First-principles data

a-SiCN:H (39 at.% H, Si36N22C28H54), one NH3 molecule, at one cell's bottleneck, in a ring of 13 Si, 10 C and 3 N atoms, centred 1.84 Å from the nearest atom of the undisturbed glass, closest contact H to H 2.01 Å, at the transition state by r2SCAN+rVV10 (remark: the glass is a bond-switching model) -> net Bader charge on the molecule 0.02 e, max. bond length (molecule) 1.021 angstrom, greatest distance moved by any atom of the glass 1.05 angstrom, strain energy of the glass network 0.32 eV